{"formula": "CHCHCCC* → CHCHC* + C2* on the Al/Cu-terminated η2-CuAl(001) surface, indexed with b < c < a", "xc": "rev-vdW-DF2", "remark": "the surface itself rearranges", "C-C distance in the transition state (breaking bond) [Å]": 1.95, "magnitude of the transition state's imaginary frequency (rigid slab) [cm-1]": 450, "net Bader charge on the adsorbate in the transition state [e]": -3.79, "zero-point correction to the forward barrier [eV]": -0.08}